[r²SCAN + harmonic transition-state theory] cobalt monosilicide (CoSi) (P2_13, no. 198), interstitial Br diffusion, via kick-out of Co by Br, p(Br2) = 1 bar, assuming the dilute limit and no compound formation (remark: not checked against measurements; the small cell strains the interstitial, raising its energy; the small cell strains the saddle, raising its energy; one saddle of the network is mostly a move of host atoms, with an assumed prefactor; an unconverged hop may be higher): log10 permeability in atoms/(m·s) at 100 °C = -147.4, log10 permeability in atoms/(m·s) at 400 °C = -74.2, log10 permeability in atoms/(m·s) at 800 °C = -40.3
[r²SCAN molecular dynamics] uncovered Cu2O(111) substrate, recoil ejection of Cu from the surface, 4.418 eV Cu recoil perpendicular to and away from the surface, site 1.23 Å below the outermost atom, 1 Cu–O surface bond, cell area 1.24 nm², 0 K, one run (remark: may be off, as the trajectory didn't conserve energy well): Cu rise (t = 138.57 fs) = 3.52 angstrom, Cu rise (t = 174.57 fs) = 4.01 angstrom, Cu rise (t = 219.57 fs) = 4.53 angstrom
[HISS] wurtzite beryllium oxide (P6_3mc, no. 186), H(i) defect, spin magnetic moments of 0 and 1 μB in charge states +1 and 0, respectively, metastable in charge state 0 (remark: one charge is never the lowest (negative U)): ΔQ (+1/0) = 2.00 amu^½ Å, maximum displacement of any atom between the q = +1 and q = 0 geometries = 0.40 angstrom
[B3LYP-D4/C-PCM] the first transition state in the aqueous cleavage of the Si-C bond of Si(OH)3-CH2Si(OH)3 (a cluster model of SiC or SiCO) by acid hydrolysis with H3O⁺, 3 further explicit waters, etchant at 1 mol/L, dissociative path; at this point: H transfer: d(Si–C) for the bond to the leaving group = 1.923 angstrom, imaginary frequency magnitude = 1230 cm-1
[HSE06 on r²SCAN geometries] amorphous In-Ga-O with In:Ga = 1:5, O atom (bonded to 1 In and 2 Ga; 2.93 Å from the defect) at interstitial H (charge -1; as H on metal; nearest metals In at 1.7 Å, Ga at 2.3 Å, Ga at 2.7 Å, Ga at 2.9 Å and Ga at 3.0 Å) (remark: such values missed their lab check; a learned potential made the glass; usually not the lowest form at this charge; includes a lasting rearrangement of the glass): ¹⁷O quadrupolar coupling constant C_Q = 3.99 MHz
[DFT-r2SCAN] Pca2₁ Hf0.5Zr0.5O2 with La on 9.38% and V on 9.38% of the cation sites, relaxed lattice parameters and positions (zero stress), one Hf13Zr13La3V3O64 SQS, no configurational averaging (remark: not checked against measurements; the polar phase is strongly distorted): average ion-clamped dielectric constant ε∞ = 4.98
[r²SCAN-D4/SMD//B3LYP-D4] the aqueous cleavage of the Si-O bond of Si(OH)3-OSiH3 (a cluster model of SiO2) by H3PO4 with H3O⁺, 3 further explicit waters, etchant at 1 mol/L, its parts already together, associative path (remark: this method missed its lab check; a lower path may exist): Gibbs energy of activation at 25 °C taken as the largest increase from the reactants or any preceding minimum = 72.7 kJ/mol, log10(k_Eyring/s⁻¹) per bond at 25 °C with 1 mol/L pre-associated etchant = 0.1
[r²SCAN molecular dynamics] Si(100)-(2×1):H surface (initially one H per dimer atom) with HF added at a coverage of 3.4 nm⁻², recoil ejection of F from the surface, kick along the outward normal to the F atom, which has 1 F-Si bond to the surface and is outermost, 1.18 nm² cell at 0 K, one trajectory after a recoil of 5.929 eV, the departing fragment being the kicked atoms with any ligands that hung on them, less any that have broken away (remark: may be off, as the trajectory didn't conserve energy well): restoring force on the departing fragment at 7.23 fs = 3.96 eV/Å, restoring force on the departing fragment at 15.85 fs = 4.05 eV/Å, restoring force on the departing fragment at 29.35 fs = 4.14 eV/Å, restoring force on the departing fragment at 113.35 fs = 2.85 eV/Å